Computed values

We ran r2SCAN meta-GGA on Rb5AlO4 (No. 62) and found that its calculated electronic band gap is 1.96 eV.